When a C atom (in C4H12N, which has no bond to the surface; bonded to 3 H and C; one of 2 alike) of reacted HNEt2 (turned into C4H12N (with H from the slab, with no bond to the surface)) on α-cristobalite SiO2(101) surface with 4.9 single silanol groups per nm² (coverage 0.61 × 10¹⁴ cm⁻²) is calculated with r²SCAN ΔSCF on r²SCAN+rVV10 geometries (remark: not checked against measurements; other products may be lower), the core-level C 1s binding-energy shift (relative to C bonded to 3 H and C in gaseous HNEt2) is 0.37 eV, the initial-state part of the C 1s shift (relative to C bonded to 3 H and C in gaseous HNEt2) is 1.07 eV and the final-state (screening) part of the C 1s shift (relative to C bonded to 3 H and C in gaseous HNEt2) is -0.70 eV. We ran r²SCAN ΔSCF on r²SCAN+rVV10 geometries on a C atom (in C6H16HfN2; bonded to 2 H, N and C; one of 2 alike) of the adsorbed product of the step O-H* + O-Hf(NEtMe)3* → (O)2Hf(NEtMe)2* + HNEtMe (earlier: Hf(NEtMe)4 binds at O-H and loses NEtMe as HNEtMe) on (2×1)-reconstructed Si(100) surface with one Si–OH and one Si–H per dimer, all Si–OH on the same side of the row (coverage 0.85 × 10¹⁴ cm⁻²) (remark: not checked against measurements; the product may have lower forms) and found that its XPS chemical shift of C 1s vs. C bonded to 2 H, N and C in Hf(NEtMe)4(g) is -0.54 eV, its initial-state part of the C 1s shift (relative to C bonded to 2 H, N and C in gaseous Hf(NEtMe)4) is 0.46 eV and its final-state (screening) part of the C 1s shift (relative to C bonded to 2 H, N and C in gaseous Hf(NEtMe)4) is -1.00 eV. When a C atom (in C5H7O2; bonded to O and 2 C; one of 2 alike) of reacted acetylacetone (enol) (split into C5H7O2 (on Hf) and H (on O)) on hydroxylated m-HfO2(001) at a bridging OH coverage of 7.6 nm⁻² (coverage 0.95 × 10¹⁴ cm⁻²) is calculated with PBEsol ΔSCF on r²SCAN+rVV10 geometries (remark: not checked against measurements; other products may be lower), the C 1s CLS (ref. C in gas-phase acacH, bonded to O and 2 C, heavy-neighbour distances 1.31, 1.38 and 1.49 Å) is -1.07 eV. When a C atom (bonded to 3 H and N; C-N 1.45 Å) of intact adsorbed ZrCp(NMe2)3 on clean (0001) face of Al2O3 in the alpha phase (coverage 0.73 × 10¹⁴ cm⁻²) is calculated with HSE06 ΔSCF on r²SCAN+rVV10 geometries (remark: not checked against measurements; partly dissociated, with a bond stretched by over 18%; at best metastable, as a reacted form is lower), the carbon 1s binding energy minus that of carbon bonded to 3 hydrogen atoms and one nitrogen atom in gaseous ZrCp(NMe2)3 is 0.23 eV. We ran RPBE ΔSCF on r²SCAN+rVV10 geometries on a C atom (bonded to 3 H and Hf; one of 2 alike) of intact adsorbed HfCp2Me2 on bare (0001)-oriented ruthenium surface (coverage 0.99 × 10¹⁴ cm⁻²) (remark: not checked against measurements; at best metastable, as a reacted form is lower; the hole is probably overscreened in this small cell; a charge-transfer final state, so the main line may lie higher) and found that its core-level C 1s binding-energy shift (relative to C bonded to 3 H and Hf in gaseous HfCp2Me2, after adding the adsorbate-free surface's work function) is 0.12 eV. When a C atom (bonded to 3 H and Si; one of 3 alike) of intact adsorbed SiHMe3 on Mo(110) surface with a 1/2 ML (2×1) oxygen overlayer in threefold sites (coverage 0.89 × 10¹⁴ cm⁻²) is calculated with RPBE ΔSCF on r²SCAN+rVV10 geometries (remark: not checked against measurements; at best metastable, as a reacted form is lower; the hole is probably overscreened in this small cell), the core-level C 1s binding-energy shift (relative to C bonded to 3 H and Si in gaseous SiHMe3, after adding the adsorbate-free surface's work function) is -0.67 eV.